Simulation summary

We ran r2SCAN meta-GGA on RbNaMgZnAs2 [Pmm2] and found that its enthalpy of mixing ΔH_mix from the P4mm end members RbNaMg2As2 and RbNaZn2As2 is -8.222 meV atom⁻¹.
When Rb2Na2Mg3ZnAs4 [No. 42] is calculated with vdW-DF2, the enthalpy of mixing ΔH_mix from the P4mm end members RbNaMg2As2 and RbNaZn2As2 is -6.426 meV atom⁻¹.